Simulation summary

| compound | space group | case | theory | remark | result |
|---|---|---|---|---|---|
| hexagonal close-packed Ru | - | (10-11) surface plane, 6.1 Å film | r2SCAN+D3(BJ)-ATM | - | electronic density of states near the Fermi level (within about 0.2 eV) 1.388 states/eV per atom |
| Ag2CuSnSe4 | I-42m | neutral antisite Ag on the Sn sublattice, 32-atom cell | DFT (LDA) | - | electronic density of states near the Fermi level (within about 0.4 eV) 0.551 states/eV per atom |
| SnPO3F | P21/c | sheet, 1 layer | vdW-DF-cx | - | cleavage energy 0.46 J/m^2 |
| Sr3MnN3 | P63/m | (0001) surface, 7.8 Å film | DFT-r2SCAN | doubtful | vacuum work function 2.60 eV |
| Hg2Zn5Se7 | Imm2 | neutral Se vacancy (site 2 of 4), 28-atom cell | HSE12 | - | calculated maximum bandgap in the neighbourhood of the Fermi energy 1.840 eV; calculated E_gap (HOMO-LUMO) 1.840 eV |
| AlIn3O4 | Amm2 | - | DFT-HSE06 | - | calculated electronic band gap 2.26 eV |
| Pt5Cu4 | I4/mmm | (100) surface plane, 4.0 Å film | DFT (LDA) | doubtful: it includes the strain energy of another functional's geometry | specific surface energy 2.46 J/m^2 |
| Ir4As4Te3Se | R3 | - | vdW-DF2 | - | cell volume per atom 22.1 Å³ per atom |